Computed values

Task: estimate the DFT (r2SCAN) result for Mg2AgAuAs2 (Pm).
Answer: occupation n_4d per Ag atom 9.8, centroid of the occupied Ag 4d PDOS (E_F = 0) -6.21 eV, occupation n_5d per Au atom 9.6, centroid of the occupied Au 5d PDOS (E_F = 0) -5.92 eV, occupation n_4s per As atom 1.8 and centroid of the occupied As 4s PDOS (E_F = 0) -11.62 eV

Task: estimate the DFT (r2SCAN) result for NaOsAsO6 (C2).
Answer: energy separation to the next valence band of the same spin 0.00 eV

Task: estimate the r2SCAN+rVV10 result for Sb2AsS4Cl (C2/m).
Answer: calculated direct band gap with SOC 1.25 eV

Q: What does DFT (r2SCAN) give for Y2NiIr3P4 (P-4m2)?
A: The interband ε_2 averaged over 800–2500 nm is 28.

Q: What does DFT (r2SCAN) give for Sc3HfAu4 (R-3m)?
A: The reflectance trough wavelength is 480 nm and the reflectance at the dip is 28 %.

Task: estimate the r2SCAN+rVV10 result for KSb2 (C2/m).
Answer: nearest-neighbour spacing d(Sb–Sb) 2.87 Å and d_NN(K–Sb) 3.56 Å

Task: estimate the r2SCAN+rVV10 result for C9H13N3OSSn (P21).
Answer: occupation n_5p per Sn atom 1.4, Sn 5p-band center vs. VBM (occupied states) -2.88 eV, occupation n_2p per C atom 2.9, C 2p-band center vs. VBM (occupied states) -4.48 eV, occupation n_2p per O atom 4.5 and O 2p-band center vs. VBM (occupied states) -4.03 eV

Task: estimate the DFT (r2SCAN) result for LaNi2P4 (I4/mmm).
Answer: real part of the dielectric function at 633 nm 6.3 and imaginary part of the dielectric function at 633 nm 17

Task: estimate the DFT (r2SCAN) result for Ba3SrCa4 (I4/mmm).
Answer: calculated VBM–CBM gap 0.00 eV

Task: estimate the DFT (r2SCAN) result for ZnAl7 (Fm-3m) (remark: metallic, and in good metals electrons carry most of the heat).
Answer: Pugh's ductility index (B/G) 2.01, longitudinal sound velocity 6.76 km s⁻¹, v_t 3.70 km s⁻¹, average sound speed v_avg 4.12 km s⁻¹, Θ_D 489 K and minimum lattice thermal conductivity 1.3 W/mK

Task: estimate the DFT (r2SCAN) result for Rb2U3TcO12 (R-3m).
Answer: occupation n_4p per Rb atom 6.0, Rb 4p-band center vs. VBM (occupied states) -10.74 eV, occupation n_6d per U atom 1.7, U 6d-band center vs. VBM (occupied states) -4.38 eV, occupation n_5f per U atom 2.4 and U 5f-band center vs. VBM (occupied states) -3.06 eV

Q: What does r2SCAN+rVV10 give for C16H12N8S2 (P-1)?
A: The splitting of the top two valence bands is 0.53 eV.

Task: estimate the DFT (r2SCAN) result for Ce2MnO2S2 (C2/m).
Answer: electron effective mass m* 1.50 m_0

Task: estimate the r2SCAN+SOC result for Mg2MnMoO6 (P1).
Answer: MCA constant 0.31 MJ/m³, MAE 0.10 meV per magnetic atom, anisotropy field 1.4 T, κ (magnetic hardness) 1.12, upper limit of the energy product 61 kJ/m³ and spin magnetization μ₀M 0.55 T

Q: What does DFT (r2SCAN) give for Sc4Ru3Au (P4/mmm)?
A: The volume is 16.9 Å^3/atom.

Q: What does DFT (r2SCAN) give for Mg2Ni3Ge2 (R3m)?
A: The unscreened intraband plasma energy is 4.88 eV, the lowest principal unscreened plasma frequency is 4.23 eV, the energy of the lowest plasmon mode is 16.65 eV, the plasmonic quality factor −ε_1/ε_2 at 633 nm is 0.32, the fraction of incident sunlight absorbed by an opaque specimen is 41 % and the visible light transmittance of a 10 nm film is 43 %.